Calculated properties

When a Ga dangling bond (backed by three N) near the interface of HfO2 on GaN(0001) (0.7 Å into the GaN from interface 1, the Ga face, (0001), of GaN against HfO2, total charge 0, reaction: Ga-H → bare Ga + H on a nearby anion) is calculated with r2SCAN + harmonic transition-state theory (remark: one path at one site in one model; only H's modes are counted; no tunnelling; not checked against measurements), the deuterium kinetic isotope effect (kH/kD) on the forward rate constant at 125 °C is 2.0 and the deuterium kinetic isotope effect (kH/kD) on the forward rate constant at 400 °C is 1.7. When the reaction SiH3Cl* → SiH3* + Cl* on Co/Si-terminated CoSi(100) precovered with 13.7 Si per nm² (1.17 nm² cell) is calculated with harmonic transition-state theory on r2SCAN+rVV10//rev-vdW-DF2 (remark: the same calculation in rev-vdW-DF2 missed its lab check on clean surfaces' barriers; the slab's lower magnetic state isn't used), the 200 °C forward rate constant, log10(k/s⁻¹) is 3.7, the 300 °C forward rate constant, log10(k/s⁻¹) is 5.1, the 400 °C forward rate constant, log10(k/s⁻¹) is 6.0, the base-10 logarithm of the per-site reverse rate constant in s⁻¹ at 300 °C and unit coverages is -4.5 and the log10 of the fraction of gas-phase collisions with the surface that lead to reaction at 300 °C is -7.1. We ran RPBE on r2SCAN geometries on vacancy-assisted silicon migration in hafnium carbide (Fm3̄m, no. 225) (substituting for C, as a complex with a vacant C site) (remark: the same calculation in r2SCAN missed its lab check) and found that its Ea for diffusion at constant cv is 2.68 eV. We ran r²SCAN on a Ga atom (bonded to 4 O; 2.44 Å from the defect) at interstitial H (charge -1; as a hydroxyl; nearest metals Ga at 2.4 Å, Ga at 2.4 Å, Ga at 2.6 Å, Ga at 2.9 Å and Ga at 3.0 Å) in amorphous Ga-Zn oxide (Ga:Zn = 2:1) (remark: such values missed their lab check; a learned potential made the glass; metals trap two of the electrons; includes a lasting rearrangement of the glass) and found that its ⁷¹Ga quadrupole coupling C_Q (eQV_zz/h) is 22.2 MHz and its electric-field-gradient (EFG) asymmetry η is 0.52. When an O vacancy near the interface of ZrO2/SiO2 on Si(001) (0.4 Å into the amorphous SiO2 from interface 3, the second interface of SiO2 with ZrO2, at a site bonded to 1 Si + 2 Zr) is calculated with TASK (remark: one site in one model; one charge is only metastable; not converged with the cell's size; the same calculation in HSE06 missed its lab check), the +1/0 trap level above the silicon valence band edge is -1.19 eV. When the elementary step *SiClI → *SiCl + *I on the Ni/Si-terminated (010) facet of NiSi in the cell setting with b < a < c is calculated with rev-vdW-DF2, the length of the breaking Si-I bond in the transition state is 2.97 Å, the ν_imag of the transition state (magnitude, slab frozen) is 153 cm⁻¹, the net Bader charge of the adsorbate at the transition state is -0.29 e and the ZPE difference between transition state and initial state is -0.02 eV. We ran r2SCAN+rVV10 with HSE06 band edges on the C_Se defect in antimonselite (antimony triselenide) (at the 4c position, 3 × Sb at ⟨d⟩ = 2.87 Å) (remark: a further charge may be stable) and found that its max. stable charge state q is 4 e and its lowest stable charge state q is -2 e. We ran r2SCAN+rVV10 on r2SCAN geometries on Ir interstitial in a-WO₃ (in charge state +2, EF = (E_VBM + E_CBM)/2, averaged over the most favourable site per cell) (remark: not checked against measurements; a learned potential made the glass; the glass settled further in some cells; charge or spin leaves the guest in some cells) and found that its solution energy referenced to bulk Ir is -0.02 eV and its E_sol (ref. free Ir atom) is -7.60 eV.